Simulation summary

When KSr2YPtZn3 (No. 187) is calculated with r²SCAN+rVV10, the formation energy from the elements is -0.4 eV/atom.
When CsMo30Sb12P24 (No. 25) is calculated with r²SCAN+rVV10, the mass density is 6.76 g/cc, the formation energy ΔE_cp relative to the most competing phases is 49 meV atom⁻¹, the E_coh per atom is 4.97 eV/atom and the density of states at the Fermi energy is 0.51 per eV per atom.
We ran r²SCAN+rVV10 on a (1-11)-oriented surface of cesium silver telluride CsAgTe (No. 2) and found that its surface energy per unit area is 0.3 J m-2.
When Rb2Zn13Se14 (P-4m2) is calculated with r²SCAN+rVV10, the mass density is 5.21 g/cc and the E_coh per atom is 2.97 eV/atom.
When the Rh-Hf-Sn compound Rh2HfSn (No. 194) is calculated with r2SCAN, the calculated VBM–CBM gap is 0.0 eV.
We ran r²SCAN+rVV10 on the silver nickel iron selenide Ag2NiFeSe4 (No. 82) and found that its compression modulus is 61 GPa.
We ran r2SCAN on the nickel beryllium silicide Ni3BeSi2 (No. 164) and found that its elastic shear modulus is 70 GPa and its elastic modulus (E) is 189 GPa.
When the (311) surface of ZrTiSn4 (F222) is calculated with r2SCAN, the r2SCAN energy change on adsorption of H2 without dissociation is -0.47 eV.
We ran r²SCAN+rVV10 on Ga2Te3 (gallium(III) telluride) (No. 20) and found that its V/N is 31 A^3/atom.
We ran PBEsol on ScPd2 (P6222) and found that its mass density is 8.84 g/cc, its formation energy ΔE_cp relative to the most competing phases is 46 meV atom⁻¹ and its density of states at the Fermi energy is 0.46 per eV per atom.
When CuUO2Cl4 (No. 2) is calculated with r2SCAN, the compression modulus is 17 GPa.
We ran r2SCAN on K12Zn5GeS12 (P1) and found that its E_ST (hole) is 0.88 eV and its self-trapped hole level depth is 1.83 eV.
We ran r2SCAN on a (01-15)-oriented surface of magnesium manganese oxide MgMnO3 (No. 161) (remark: may be polar) and found that its surface energy per unit area is 1.8 J m-2.
We ran HSE06, as a correction to r²SCAN+rVV10 on the (001) surface of Cs4Li3MgSbTe3 (P21/m) and found that its ionization energy (HSE06) is 1.93 eV and its E_vac − E_CBM (HSE06, most stable face) is 0.02 eV.
We ran PBEsol on the cerium niobium carbide CeNb2C3 (No. 164) and found that its formation energy from the elements is -0.5 eV/atom.
When andalusite-type Al2GeO5 is calculated with r2SCAN, the formation energy from the elements is -2.7 eV/atom.